Simulation summary

Q: What does DFT (r2SCAN) give for YHgInS₄ in #74?
A: The density is 5.14 g/cm³, the energy above competing phases is 39 meV/atom and the cohesive energy is 3.86 eV/atom.

Q: What does DFT (r2SCAN) give for Ti₃Co₂Au₃ in #123?
A: The density is 11.59 g/cm³, the energy above competing phases is 109 meV/atom, the cohesive energy is 4.54 eV/atom and the states at Fermi level is 0.53 per eV per atom.

Task: estimate the r2SCAN+rVV10 result for In15CmTe8Se16 in Cm.
Answer: density 5.17 g/cm³, energy above competing phases 51 meV/atom and cohesive energy 3.30 eV/atom

Task: estimate the DFT (r2SCAN) result for Pd3Cd in P63/mmc.
Answer: density 11.26 g/cm³, energy above competing phases 19 meV/atom, cohesive energy 3.62 eV/atom and states at Fermi level 1.06 per eV per atom

Q: What does DFT (r2SCAN) give for Hf3Os2Au2 in I4/mmm?
A: The density is 17.77 g/cm³, the energy above competing phases is 61 meV/atom, the cohesive energy is 6.67 eV/atom and the states at Fermi level is 0.26 per eV per atom.

Q: What does DFT (r2SCAN) give for Y3Sb5O12 in I-43m?
A: The density is 5.65 g/cm³, the energy above competing phases is -42 meV/atom and the cohesive energy is 5.37 eV/atom.

Q: What does r2SCAN+rVV10 give for HfCo₂ in #191 (NM calculation)?
A: The density is 11.79 g/cm³, the cohesive energy is 5.53 eV/atom and the states at Fermi level is 1.019 per eV per atom.

Task: estimate the r2SCAN+rVV10 result for Ga2GeS in I-42d.
Answer: density 4.65 g/cm³, energy above competing phases 15 meV/atom and cohesive energy 3.67 eV/atom

In experiments on CoPt (phase not stated), the density is 15.7 g/cm³ (X-ray density).
Task: estimate the DFT (r2SCAN) result for CoPt in #51.
Answer: density 15.79 g/cm³, energy above competing phases 6 meV/atom, cohesive energy 5.34 eV/atom and states at Fermi level 0.66 per eV per atom

Q: What does hybrid DFT (HSE06) give for AgBi₁₂Ga₁₁O₄₈ in #65?
A: The density is 8.16 g/cm³ and the energy above competing phases is 146 meV/atom.

Q: What does r2SCANh give for Cu₁₆Zn₈GeSi₈Te₁₅S₁₆ in #1?
A: The density is 5.09 g/cm³.

Task: estimate the DFT (r2SCAN) result for RbPaAs₂ in #166.
Answer: density 6.13 g/cm³, energy above competing phases -103 meV/atom and cohesive energy 4.22 eV/atom